Simulation summary

A C atom (bonded to H, O and 2 C) of intact adsorbed AlMe2(OiPr) on amorphous SiO2 surface with OH at an areal density of 4.1 nm⁻² (at a coverage of 0.69/nm²) was studied in r²SCAN ΔSCF on r²SCAN+rVV10 geometries (remark: not checked against measurements; one small patch, and a learned potential made the glass; the surface is metastable, as it has a lower form; at best metastable, as a reacted form is lower), where its C 1s CLS (zero at C attached to H, O and 2 C in gas-phase Me2AlOiPr) equals 0.84 eV, its initial-state part of the C 1s shift (relative to C bonded to H, O and 2 C in gaseous AlMe2(OiPr)) equals 1.53 eV and its final-state (screening) part of the C 1s shift (relative to C bonded to H, O and 2 C in gaseous AlMe2(OiPr)) equals -0.69 eV.